Calculated properties

r2SCAN predicts that TaRhSi [P2_1/m] has a lightness in the CIE L*a*b* color space of 79, an a* (CIELAB colour) of 0.00, a b* value of 3 and a C* (CIELAB color) of 3.
r2SCAN gives SrLa2Sn2 [P4/mbm] a principal EFG component V_zz at the Sr site of 2.21 ×10²¹ V/m², a Sr quadrupolar asymmetry parameter η_Q of 0.00, a modulus of the strontium nuclear quadrupole coupling e²Qq/h of 16.3 MHz, a highest nuclear quadrupole resonance frequency of strontium of 2.72 MHz, a principal EFG component V_zz at the La site of 7.55 ×10²¹ V/m² and a La quadrupolar asymmetry parameter η_Q of 0.35.
HSE06 gives Rb3La2BiSe6 [C2/m] a computed minimum direct energy gap of 3.50 eV, a computed SOC-corrected band gap of 2.73 eV and a computed E_g^dir (with SOC) of 2.77 eV.
r2SCAN predicts that Cm2CF2 [P-3m1] has a ⟨V_Bader⟩(Cm) of 18.6 Å^3, an average Bader volume per C atom of 18.5 Å^3 and an average Bader volume per F atom of 12.9 Å^3.
r2SCAN predicts that Ca5(HAsO4)2(AsO4)2·4H2O [C2/c] has a ΔH_f of -1.9 eV/atom.
r2SCAN+U predicts that CuCoO3 [R-3] has an energy offset ΔE to the next same-spin valence band of 0.00 eV.
r2SCAN+rVV10 gives Ba2ZnZrS5 [Cmc2_1] a modulus of the zirconium nuclear quadrupole coupling e²Qq/h of 28.5 MHz and a highest nuclear quadrupole resonance frequency of zirconium of 8.14 MHz.
r2SCAN+rVV10 predicts that AuBi2Sb2 [C2/m] has a plasma frequency ω_p of 7.85 eV, an rms electron group velocity at E_F of 11.5 ×10⁵ m/s, a ρ_0λ product of 9.72 ×10⁻¹⁶ Ω m², a minimum unscreened plasma frequency of 7.24 eV, a maximum Drude plasma frequency of 8.46 eV and a ρλ product along the best axis of 8.49 ×10⁻¹⁶ Ω m².
r2SCAN gives YAu2Zn2 [I4/mmm] a reflectivity for light of wavelength 450 nm of 48 %, a reflectivity for light of wavelength 550 nm of 56 %, a reflectivity for light of wavelength 633 nm of 75 % and a reflectivity for light of wavelength 650 nm of 77 %.
r2SCAN+rVV10 predicts that Ba3Bi2 [I-42d] has an elastic shear modulus of 14.8 GPa, a Young's modulus of 36.7 GPa, a Poisson's ratio ν of 0.24, a density ρ of 6.08 g cm⁻³, a modulus of hydrostatic compression of 23.7 GPa and a universal elastic anisotropy index of 0.26.
r2SCAN predicts that Sc2GaAl2 [Amm2] has a compression modulus of 87 GPa.
r2SCAN+U gives Li3MnTaO6 [C2] an average spin moment per Mn atom including induced moments of 3 μB.